Calculated properties

Calculations on tetragonal lanthanum oxide chloride (+1.5% biaxial strain in the (001) plane) with GGA-PBE yield a perpendicular strain ε⊥ along the (001) normal of -1.799 %.
Calculations on Sc4InN5 (I4/mmm) (+0.75% biaxial strain in the (001) plane) with GGA-PBE yield a perpendicular strain ε⊥ along the (001) normal of -0.505 %.
Calculations on KLaTiO4 (P4/nmm) (+2% biaxial strain in the (001) plane) with GGA-PBEsol yield a perpendicular strain ε⊥ along the (001) normal of -2.125 %.
With GGA-PBEsol, we obtain for SrFeO2 (P4/mmm) (+1.6% biaxial strain in the (001) plane) a perpendicular strain ε⊥ along the (001) normal of -1.249 %.
With GGA-PBE, we obtain for tetragonal ordered Sn0.2Si0.8C (I-4m2, No. 119) (-0.75% biaxial strain in the (001) plane) a perpendicular strain ε⊥ along the (001) normal of 0.532 %.
With GGA-PBEsol, we obtain for TaWC2 (P4/mmm) (-1.2% biaxial strain in the (001) plane) a perpendicular strain ε⊥ along the (001) normal of 0.436 %.
Calculations on tetragonal ordered ZnS0.5Se0.5 (P-4m2, No. 115) (-1% biaxial strain in the (001) plane) with GGA-PBE yield a perpendicular strain ε⊥ along the (001) normal of 1.155 %.
Calculations on tetragonal AuTlTe2 (I-4m2, No. 119) (-2.25% biaxial strain in the (001) plane) with GGA-PBEsol yield a perpendicular strain ε⊥ along the (001) normal of 2.733 %.